First-principles data

- ordered Hf₀.₅Zr₀.₅O₂ [P1̄, #2]: r²SCAN magnetic moment per atom 0.00 Bohr magnetons per atom
- cubic BaF₂: r²SCAN magnetic moment per atom 0.00 Bohr magnetons per atom
- NaSr₂Au₄ intermetallic [R3̄m, #166]: r²SCAN magnetic moment per atom 0.00 Bohr magnetons per atom
- barium vanadium oxide (Ba₂V₃O₉) [P2₁, #4]: r²SCAN+U magnetic moment per atom 0.00 Bohr magnetons per atom
- L12 NaPb₃: r²SCAN magnetic moment per atom 0.00 Bohr magnetons per atom
- lanthanum iron silicide (LaFeSi) [P4/nmm, #129]: revTPSS magnetic moment per atom 0.00 Bohr magnetons per atom
- NbSbO₄ [Pbcn, #60]: r²SCAN+rVV10 magnetic moment per atom 0.00 Bohr magnetons per atom
- niobium aluminum antimonide (Nb₆AlSb) [Pm3̄, #200]: r²SCAN (remark: the magnetic order is undecided) magnetic moment per atom 0.16 Bohr magnetons per atom
- ZnGaAlTe4 [I-4]: r²SCAN magnetic moment per atom 0.00 Bohr magnetons per atom
- PtGaSn intermetallic [F4̄3m, #216]: r²SCAN magnetic moment per atom 0.00 Bohr magnetons per atom
- LiAu₃Sn₄ intermetallic [P6₃mc, #186]: r²SCAN magnetic moment per atom 0.00 Bohr magnetons per atom
- TmCo2Ga3 [P6/mmm]: r²SCAN (remark: 4f moments left out) magnetic moment per atom 0.00 Bohr magnetons per atom
- titanium niobium oxide (TiNb₃O₆) [R3̄, #148]: r²SCAN+U+rVV10 magnetic moment per atom 0.00 Bohr magnetons per atom
- CaMgZnP2 [P3m1]: r²SCAN+rVV10 magnetic moment per atom 0.00 Bohr magnetons per atom
- zinc gold fluoride (Zn₂AuF₅) [Cmcm, #63]: r²SCAN0 magnetic moment per atom 0.00 Bohr magnetons per atom
- CaCdSe2 [P4/nmm]: r²SCAN+rVV10 magnetic moment per atom 0.00 Bohr magnetons per atom